First-principles data

Compound; Case; Method; Remark; Result
gaseous Hf(OMe)3(SMe); name: (methanethiolato)trimethoxohafnium; G0W0@ωB97X-D3(BJ)//ωB97X-D3(BJ); not checked against measurements; "binding energy of occupied level 13 (counted from the highest, with levels of like energy grouped) 22.0 eV; binding energy of occupied level 14 (counted from the highest, with levels of like energy grouped) 23.7 eV; binding energy of occupied level 15 (counted from the highest, with levels of like energy grouped) 30.2 eV"
gaseous InH(OEt); name: ethoxohydridoindium; G0W0@ωB97X-D3(BJ)//ωB97X-D3(BJ); not checked against measurements; "binding energy of occupied level 13 (counted from the highest, with levels of like energy grouped) 23.5 eV; binding energy of occupied level 14 (counted from the highest, with levels of like energy grouped) 24.6 eV; binding energy of occupied level 15 (counted from the highest, with levels of like energy grouped) 24.7 eV; binding energy of occupied level 16 (counted from the highest, with levels of like energy grouped) 29.6 eV"
gaseous Hf(OMe)4(CO); name: carbonyltetramethoxohafnium; G0W0@ωB97X-D3(BJ)//ωB97X-D3(BJ); not checked against measurements; "binding energy of occupied level 13 (counted from the highest, with levels of like energy grouped) 29.8 eV; binding energy of occupied level 14 (counted from the highest, with levels of like energy grouped) 36.0 eV"
gaseous Rh(hfac)(cod); name: (1,5-cyclooctadiene)(hexafluoroacetylacetonato)rhodium; G0W0@ωB97X-D3(BJ)//ωB97X-D3(BJ); not checked against measurements; "binding energy of occupied level 13 (counted from the highest, with levels of like energy grouped) 13.2 eV; binding energy of occupied level 14 (counted from the highest, with levels of like energy grouped) 13.8 eV; binding energy of occupied level 15 (counted from the highest, with levels of like energy grouped) 14.3 eV; binding energy of occupied level 16 (counted from the highest, with levels of like energy grouped) 14.5 eV; binding energy of occupied level 17 (counted from the highest, with levels of like energy grouped) 14.7 eV; binding energy of occupied level 18 (counted from the highest, with levels of like energy grouped) 14.8 eV"
gaseous ZrCp2Me; name: bis(cyclopentadienyl)(methyl)zirconium; G0W0@ωB97X-D3(BJ)//ωB97X-D3(BJ); not checked against measurements; "binding energy of occupied level 13 (counted from the highest, with levels of like energy grouped) 22.5 eV; binding energy of occupied level 14 (counted from the highest, with levels of like energy grouped) 26.8 eV; binding energy of occupied level 15 (counted from the highest, with levels of like energy grouped) 35.0 eV; binding energy of occupied level 16 (counted from the highest, with levels of like energy grouped) 35.5 eV"
gaseous SiCl(OMe)2; name: chlorodimethoxosilicon; G0W0@ωB97X-D3(BJ)//ωB97X-D3(BJ); not checked against measurements; "binding energy of occupied level 13 (counted from the highest, with levels of like energy grouped) 16.2 eV; binding energy of occupied level 14 (counted from the highest, with levels of like energy grouped) 16.8 eV; binding energy of occupied level 15 (counted from the highest, with levels of like energy grouped) 18.1 eV; binding energy of occupied level 16 (counted from the highest, with levels of like energy grouped) 22.7 eV; binding energy of occupied level 17 (counted from the highest, with levels of like energy grouped) 23.3 eV; binding energy of occupied level 18 (counted from the highest, with levels of like energy grouped) 25.1 eV"
gaseous W(CO)4(PF3); name: tetracarbonyl(trifluorophosphine)tungsten; G0W0@ωB97X-D3(BJ)//ωB97X-D3(BJ); not checked against measurements; "binding energy of occupied level 13 (counted from the highest, with levels of like energy grouped) 17.4 eV; binding energy of occupied level 14 (counted from the highest, with levels of like energy grouped) 18.4 eV; binding energy of occupied level 15 (counted from the highest, with levels of like energy grouped) 18.5 eV; binding energy of occupied level 16 (counted from the highest, with levels of like energy grouped) 19.1 eV; binding energy of occupied level 17 (counted from the highest, with levels of like energy grouped) 19.3 eV; binding energy of occupied level 18 (counted from the highest, with levels of like energy grouped) 19.4 eV"
gaseous Sc(MeCp)3; name: tris(methylcyclopentadienyl)scandium; G0W0@ωB97X-D3(BJ)//ωB97X-D3(BJ); not checked against measurements; "binding energy of occupied level 13 (counted from the highest, with levels of like energy grouped) 16.4 eV; binding energy of occupied level 14 (counted from the highest, with levels of like energy grouped) 17.1 eV; binding energy of occupied level 15 (counted from the highest, with levels of like energy grouped) 17.8 eV; binding energy of occupied level 16 (counted from the highest, with levels of like energy grouped) 17.9 eV; binding energy of occupied level 17 (counted from the highest, with levels of like energy grouped) 21.0 eV; binding energy of occupied level 18 (counted from the highest, with levels of like energy grouped) 21.6 eV"
gaseous Bi(SH)2; name: bis(sulfanyl)bismuth; G0W0@ωB97X-D3(BJ)//ωB97X-D3(BJ); not checked against measurements; binding energy of occupied level 13 (counted from the highest, with levels of like energy grouped) 22.8 eV
gaseous Co(CF3)(CO)3; name: tricarbonyl(trifluoromethyl)cobalt; G0W0@ωB97X-D3(BJ)//ωB97X-D3(BJ); "not checked against measurements; a ground state's spin is unsure"; "binding energy of occupied level 13 (counted from the highest, with levels of like energy grouped) 18.4 eV; binding energy of occupied level 14 (counted from the highest, with levels of like energy grouped) 19.0 eV; binding energy of occupied level 15 (counted from the highest, with levels of like energy grouped) 19.8 eV; binding energy of occupied level 16 (counted from the highest, with levels of like energy grouped) 20.4 eV; binding energy of occupied level 17 (counted from the highest, with levels of like energy grouped) 22.3 eV; binding energy of occupied level 18 (counted from the highest, with levels of like energy grouped) 35.9 eV"
gaseous InEt2; name: diethylindium; G0W0@ωB97X-D3(BJ)//ωB97X-D3(BJ); not checked against measurements; "binding energy of occupied level 13 (counted from the highest, with levels of like energy grouped) 23.7 eV; binding energy of occupied level 14 (counted from the highest, with levels of like energy grouped) 23.8 eV; binding energy of occupied level 15 (counted from the highest, with levels of like energy grouped) 24.0 eV"
gaseous GeH(NH2)2; name: diamidohydridogermanium; G0W0@ωB97X-D3(BJ)//ωB97X-D3(BJ); not checked against measurements; binding energy of occupied level 13 (counted from the highest, with levels of like energy grouped) 26.7 eV